We ran r²SCAN shifted to the HSE06 gap on orthorhombic CrB₂O₆ (space group Ibam, no. 72) and found that its calculated onset above band gap is 0.00 eV, its onset of direct absorption at 10 per μm is 3.04 eV, its direct absorption at 589 nm is 0.00 per μm and its efficiency of an ideal solar cell 0.5 μm thick by direct absorption is 8.0 %. We ran r²SCAN+U shifted to the HSE06 gap on monoclinic AgNiCoF₆ (space group C2/c, no. 15) and found that its calculated onset above band gap is 0.00 eV, its onset of direct absorption at 10 per μm is 1.79 eV, its direct absorption at 589 nm is 26 per μm and its efficiency of an ideal solar cell 0.5 μm thick by direct absorption is 27.0 %. We ran r²SCAN+rVV10 shifted to the HSE06 gap on monoclinic Rb₂Li₂USe₄ (space group C2/m, no. 12) and found that its calculated onset above band gap is 0.13 eV, its onset of direct absorption at 10 per μm is 3.72 eV, its direct absorption at 589 nm is 0.00 per μm and its efficiency of an ideal solar cell 0.5 μm thick by direct absorption is 4.1 %. We ran r²SCAN shifted to the HSE06 gap on tetragonal Cu₂CoGeSe₄ (space group I4̄, no. 82) and found that its calculated onset above band gap is 0.19 eV, its onset of direct absorption at 10 per μm is 1.70 eV, its direct absorption at 589 nm is 40 per μm and its efficiency of an ideal solar cell 0.5 μm thick by direct absorption is 27.0 %. We ran r²SCAN+rVV10 shifted to the HSE06 gap on tetragonal Cs₂SeI₄ (space group I4/mmm, no. 139) and found that its calculated onset above band gap is 0.54 eV, its onset of direct absorption at 10 per μm is 2.99 eV, its direct absorption at 589 nm is 0.00 per μm and its efficiency of an ideal solar cell 0.5 μm thick by direct absorption is 5.9 %. When BaRuO5 (space group R-3c) is calculated with r²SCAN shifted to the HSE06 gap, the calculated onset above band gap is 0.11 eV, the onset of direct absorption at 10 per μm is 2.32 eV, the direct absorption at 589 nm is 0.00 per μm and the efficiency of an ideal solar cell 0.5 μm thick by direct absorption is 17.3 %. We ran r²SCAN+rVV10 shifted to the HSE06 gap on trigonal ordered Mg₀.₈Cd₀.₂Te (space group P3m1, no. 156) and found that its calculated onset above band gap is 0.01 eV, its onset of direct absorption at 10 per μm is 3.84 eV, its direct absorption at 589 nm is 0.00 per μm and its efficiency of an ideal solar cell 0.5 μm thick by direct absorption is 11.5 %. When orthorhombic CsIn₂Sn₂Br₇ (space group Imm2, no. 44) is calculated with r²SCAN+rVV10 shifted to the HSE06 gap, the calculated onset above band gap is 0.00 eV, the onset of direct absorption at 10 per μm is 2.30 eV, the direct absorption at 589 nm is 4.9 per μm and the efficiency of an ideal solar cell 0.5 μm thick by direct absorption is 25.8 %. We ran r²SCAN shifted to the HSE06 gap on tetragonal LaTaN₂S (space group P4mm, no. 99) and found that its calculated onset above band gap is 0.67 eV, its onset of direct absorption at 10 per μm is 2.86 eV, its direct absorption at 589 nm is 0.40 per μm and its efficiency of an ideal solar cell 0.5 μm thick by direct absorption is 13.8 %. We ran r²SCAN shifted to the HSE06 gap on Rb3BaPu2O9 (space group Cm) and found that its calculated onset above band gap is 0.04 eV, its onset of direct absorption at 10 per μm is 3.70 eV, its direct absorption at 589 nm is 0.00 per μm and its efficiency of an ideal solar cell 0.5 μm thick by direct absorption is 10.9 %. We ran r²SCAN+rVV10 shifted to the HSE06 gap on monoclinic Rb₆Ta₄S₂₅ (space group C2/c, no. 15) and found that its calculated onset above band gap is 0.36 eV, its onset of direct absorption at 10 per μm is 3.34 eV, its direct absorption at 589 nm is 0.00 per μm and its efficiency of an ideal solar cell 0.5 μm thick by direct absorption is 7.9 %. We ran r²SCAN+rVV10 shifted to the HSE06 gap on rhombohedral Tl₂SrInI₆ (space group R3, no. 146) and found that its calculated onset above band gap is 0.12 eV, its onset of direct absorption at 10 per μm is 0.75 eV, its direct absorption at 589 nm is 6.3 per μm and its efficiency of an ideal solar cell 0.5 μm thick by direct absorption is 6.0 %. When monoclinic LiBaAlP₂ (space group C2/m, no. 12) is calculated with r²SCAN shifted to the HSE06 gap, the calculated onset above band gap is 0.67 eV, the onset of direct absorption at 10 per μm is 2.76 eV, the direct absorption at 589 nm is 0.87 per μm and the efficiency of an ideal solar cell 0.5 μm thick by direct absorption is 20.6 %. We ran r²SCAN+rVV10 shifted to the HSE06 gap on CsTl2PaBr8 (space group P2/m) and found that its calculated onset above band gap is 0.32 eV, its onset of direct absorption at 10 per μm is 2.88 eV, its direct absorption at 589 nm is 0.00 per μm and its efficiency of an ideal solar cell 0.5 μm thick by direct absorption is 10.5 %. We ran r²SCAN+rVV10 shifted to the HSE06 gap on orthorhombic Au₂O(TeO₃)₂ (space group Pba2, no. 32) and found that its calculated onset above band gap is 0.59 eV, its onset of direct absorption at 10 per μm is 3.74 eV, its direct absorption at 589 nm is 0.00 per μm and its efficiency of an ideal solar cell 0.5 μm thick by direct absorption is 3.0 %. When rhombohedral NiAuF₆ (space group R3̄, no. 148) is calculated with r²SCAN+U shifted to the HSE06 gap, the calculated onset above band gap is 0.39 eV, the onset of direct absorption at 10 per μm is 2.96 eV, the direct absorption at 589 nm is 0.00 per μm and the efficiency of an ideal solar cell 0.5 μm thick by direct absorption is 8.8 %. We ran r²SCAN+rVV10 shifted to the HSE06 gap on monoclinic PrYCl₃ (space group C2/m, no. 12) (remark: 4f levels left out) and found that its calculated onset above band gap is 0.13 eV, its onset of direct absorption at 10 per μm is 1.37 eV, its direct absorption at 589 nm is 30 per μm and its efficiency of an ideal solar cell 0.5 μm thick by direct absorption is 28.6 %. We ran r²SCAN+rVV10 shifted to the HSE06 gap on tetragonal Tl₂GeIBrCl₂ (space group I4mm, no. 107) and found that its calculated onset above band gap is 0.01 eV, its onset of direct absorption at 10 per μm is 2.90 eV, its direct absorption at 589 nm is 8.7 per μm and its efficiency of an ideal solar cell 0.5 μm thick by direct absorption is 23.7 %. When monoclinic RbCuRuF₆ (space group C2/c, no. 15) is calculated with r²SCAN shifted to the HSE06 gap, the calculated onset above band gap is 0.04 eV, the onset of direct absorption at 10 per μm is 2.43 eV, the direct absorption at 589 nm is 0.00 per μm and the efficiency of an ideal solar cell 0.5 μm thick by direct absorption is 13.0 %. When trigonal Mg₂Al₂Te₅ (space group P3̄m1, no. 164) is calculated with r²SCAN+rVV10 shifted to the HSE06 gap, the calculated onset above band gap is 0.83 eV, the onset of direct absorption at 10 per μm is 3.02 eV, the direct absorption at 589 nm is 0.82 per μm and the efficiency of an ideal solar cell 0.5 μm thick by direct absorption is 15.8 %. We ran r²SCAN shifted to the HSE06 gap on tetragonal ordered Hg₀.₅Zn₀.₅S (space group I4̄2d, no. 122) and found that its calculated onset above band gap is 0.06 eV, its onset of direct absorption at 10 per μm is 2.88 eV, its direct absorption at 589 nm is 5.3 per μm and its efficiency of an ideal solar cell 0.5 μm thick by direct absorption is 28.1 %. We ran r²SCAN+rVV10 shifted to the HSE06 gap on orthorhombic SrLaCuTeSe₂ (space group Cmcm, no. 63) and found that its calculated onset above band gap is 0.63 eV, its onset of direct absorption at 10 per μm is 3.27 eV, its direct absorption at 589 nm is 0.10 per μm and its efficiency of an ideal solar cell 0.5 μm thick by direct absorption is 11.9 %. We ran r²SCAN shifted to the HSE06 gap on orthorhombic FeSeS (space group Pmn2₁, no. 31) and found that its calculated onset above band gap is 0.43 eV, its onset of direct absorption at 10 per μm is 2.37 eV, its direct absorption at 589 nm is 0.00 per μm and its efficiency of an ideal solar cell 0.5 μm thick by direct absorption is 12.7 %. When tetragonal K₂YbMgAs₂ (space group P4̄m2, no. 115) is calculated with r²SCAN+rVV10 shifted to the HSE06 gap, the calculated onset above band gap is 0.27 eV, the onset of direct absorption at 10 per μm is 1.75 eV, the direct absorption at 589 nm is 14 per μm and the efficiency of an ideal solar cell 0.5 μm thick by direct absorption is 27.4 %. When trigonal RbTlOsF₆ (space group P312, no. 149) is calculated with r²SCAN shifted to the HSE06 gap, the calculated onset above band gap is 0.01 eV, the onset of direct absorption at 10 per μm is 5.42 eV, the direct absorption at 589 nm is 0.00 per μm and the efficiency of an ideal solar cell 0.5 μm thick by direct absorption is 4.5 %. We ran r²SCAN shifted to the HSE06 gap on orthorhombic NaBeN (space group Cmce, no. 64) and found that its calculated onset above band gap is 0.26 eV, its onset of direct absorption at 10 per μm is 4.71 eV, its direct absorption at 589 nm is 0.00 per μm and its efficiency of an ideal solar cell 0.5 μm thick by direct absorption is 9.0 %. We ran r²SCAN shifted to the HSE06 gap on monoclinic Na₂MgZrS₄ (space group P2/m, no. 10) and found that its calculated onset above band gap is 0.10 eV, its onset of direct absorption at 10 per μm is 3.32 eV, its direct absorption at 589 nm is 1.1 per μm and its efficiency of an ideal solar cell 0.5 μm thick by direct absorption is 18.4 %. We ran r²SCAN shifted to the HSE06 gap on monoclinic Na₈P₂S (space group C2/m, no. 12) and found that its calculated onset above band gap is 0.31 eV, its onset of direct absorption at 10 per μm is 2.48 eV, its direct absorption at 589 nm is 6.9 per μm and its efficiency of an ideal solar cell 0.5 μm thick by direct absorption is 26.3 %. We ran r²SCAN+rVV10 shifted to the HSE06 gap on rhombohedral CsPaAs₂ (space group R3̄m, no. 166) and found that its calculated onset above band gap is 0.06 eV, its onset of direct absorption at 10 per μm is 2.09 eV, its direct absorption at 589 nm is 15 per μm and its efficiency of an ideal solar cell 0.5 μm thick by direct absorption is 22.9 %. We ran r²SCAN shifted to the HSE06 gap on monoclinic ZnGeAsP (space group Cc, no. 9) and found that its calculated onset above band gap is 0.20 eV, its onset of direct absorption at 10 per μm is 2.47 eV, its direct absorption at 589 nm is 3.4 per μm and its efficiency of an ideal solar cell 0.5 μm thick by direct absorption is 23.7 %. We ran r²SCAN+rVV10 shifted to the HSE06 gap on triclinic C₁₄H₁₃N₃O₈ (space group P1̄, no. 2) and found that its calculated onset above band gap is 0.02 eV, its onset of direct absorption at 10 per μm is 3.17 eV, its direct absorption at 589 nm is 0.00 per μm and its efficiency of an ideal solar cell 0.5 μm thick by direct absorption is 13.2 %. We ran r²SCAN shifted to the HSE06 gap on simonite TlHgAs₃S₆ and found that its calculated onset above band gap is 0.19 eV, its onset of direct absorption at 10 per μm is 3.18 eV, its direct absorption at 589 nm is 0.00 per μm and its efficiency of an ideal solar cell 0.5 μm thick by direct absorption is 10.4 %.